Computed values

diamond cubic Si (Fd-3m), Cu on Si's site, charge -2, spin 1/2, about Cs symmetry, nucleus: Si with 4 Si at 2.36 to 2.37 Å, 3.94 Å from the atom with the most spin, mean of 2 alike | DD-PBE0 on HSE06 geometries (remark: the isotropic part lacks core polarization) | Si-29 contact hyperfine constant -20.3 MHz | anisotropic ²⁹Si hyperfine constant b (A∥ = a + 2b) -3.49 MHz